Simulation summary

At the r²SCAN+rVV10 level, Cd4AsP3 (space group P2_1, no. 4) shows a volume per atom of 21.8 Å³ per atom. At the DFT-r2SCAN level, sternbergite (AgFe2S3) (space group Cmce) shows a shear modulus μ of 13 GPa and an E of 35 GPa. At the r²SCAN, from the optical spectrum level, Ir6RuV (space group Pm-3m, no. 221) (wavelength: 633, thickness: 10) shows a ħω_p (Drude) of 5.25 eV. At the DFT-r2SCAN level, Li6CaSn2Bi (space group Immm) shows a volume per atom of 23.5 Å³ per atom. According to DFT-r2SCAN, Zr7Sr2O16 (space group P-1, no. 2) has a shear modulus μ of 78 GPa and an E of 204 GPa. Measurements on ScBr3 (R-3) find an optical gap of 3.5 eV (p to d band edge, approximate, optical absorption). At the DFT-HSE06 level, ScBr3 (space group R-3c, no. 167) shows a calculated smallest direct gap of 3.67 eV. According to r²SCAN+rVV10, LiGe3N4 (space group Pca2_1, no. 29) has a bulk modulus of 131 GPa. At the r²SCAN+U level, NiPd4O5 (space group P42/m) shows a shear modulus μ of 43 GPa and an E of 118 GPa. According to DFT-r2SCAN, Pd3Zr3Sb4 (space group I-43d, no. 220) has a bulk modulus of 123 GPa. According to AMSET without the carriers' screening of phonons (r²SCAN's bands fitted to HSE06's, with spin-orbit coupling), CdAlSbTe (space group R3m) has a polar optical phonon (POP) fraction of intrinsic hole scattering at 600 K of 92 %, an AMSET peak σS² along the most favorable axis divided by σS² along the least favorable axis at equal p-type doping and 600 K of 1.3, a p-type PF_max (AMSET, best axis, 600 K) of 17.4 μW/(cm K²), a p-type conductivity at p = 10¹⁹ cm⁻³ and 600 K (AMSET) of 66 S/cm and an AMSET-calculated mobility at 600 K for a hole concentration of 10¹⁹ cm⁻³ of 41 cm² V⁻¹ s⁻¹. At the DFT-r2SCAN level, Lu3CaCO3 (space group I4_132, no. 214) shows a formation enthalpy of -2.60 eV atom⁻¹. According to HSE06+D3, TeSeO4 (space group P4_2/m, no. 84) has a calculated bandgap of 4.84 eV.